DFT results

Calculations on wurtzite-derived Zn3MoN4 with optB86b-vdW yield a theoretical energy gap of 2.18 eV. With HSE06, we obtain for Au2CrO2 in P-3m1 (-1% equibiaxial strain in (0001)) a theoretical energy gap of 0.00 eV. With LDA, we obtain for In2GaP2Sb in I-4m2 (at 1 GPa) a theoretical energy gap of 0.00 eV. Calculations on TaNb2P3 in Imm2 with OFR2 yield a theoretical energy gap of 0.00 eV. With HISS, we obtain for BaAg2Sn2 in I4/mmm (+1.5% equibiaxial strain in (100)) a theoretical energy gap of 0.00 eV. With HISS, we obtain for Hf2TiS4Se2 in P3m1 a theoretical energy gap of 1.18 eV. With HSE06, we obtain for RhZn2Ga in P4/mmm a theoretical energy gap of 0.00 eV. Calculations on ordered Ta0.5Nb0.5SiAs in P4mm with r2SCAN yield a theoretical energy gap of 0.00 eV. With HSE06, we obtain for AlIn5N6 in R3 a theoretical energy gap of 1.29 eV. Calculations on Sc4Pt4Bi3Sb in P-43m with PBEsol yield a theoretical energy gap of 0.00 eV. With HSE06, we obtain for YIn4GaN6 in C2/m (on the lattice of ScIn4GaN6) a theoretical energy gap of 1.49 eV. With HSE06, we obtain for Cs3AgTe in P63/m (-0.5% uniaxial strain along [0001]) a theoretical energy gap of 0.00 eV.